DFT results

According to transition-state theory on r2SCAN+rVV10, trimethylamine adsorbed on Ru(0001) (clean surface) (at a gas pressure of 10 Pa, in a 1.01 nm² simulation cell) has a log10(equilibrium coverage) of the molecularly adsorbed species at 250 °C, as a fraction of sites and with reactions neglected of 0.0.

According to ωB97M-V//ωB97X-D3(BJ), the gas-phase dissociative ionization e⁻ + SiCl2 → SiCl⁺ + Cl + 2 e⁻ (remark: not checked against measurements) has a thermodynamic threshold energy at 0 K of 11.66 eV.

At the DD-RSH-CAM level, interstitial Ni (Ni<sub>i</sub>) in beta-Ga<sub>2</sub>O<sub>3</sub> (No. 12) (remark: a lower state may be missing; less sure for a partly filled d or f shell; a charge may not be stable; the host's gap may be too wide; this method missed its lab check) shows a (3+/2+) triple donor level above the valence band of 1.04 eV and a (3+/2+) triple donor level below the conduction band of 4.71 eV.

At the transition-state theory on HSE06-D3(BJ)//r2SCAN+rVV10 level, tricarbonyl(trimethylenemethane)ruthenium adsorbed on a full inhibitor layer of octylphosphonic acid (bound by OctPO3H2 + OH* → PC8H18O3* + H2O; 0.7 per nm²) on methylated amorphous SiO<sub>2</sub> as a model for SiOCH, with 2.8 Si–CH<sub>3</sub> nm⁻² and 1.4 OH nm⁻² (at a gas pressure of 10 Pa, in a 1.45 nm² simulation cell) (remark: not checked against measurements; one patch of a glass that a learned potential made; the slab may have a lower form; with estimated vibrations) shows a log10(equilibrium coverage) of the molecularly adsorbed species at 250 °C, as a fraction of sites and with reactions neglected of -7.5.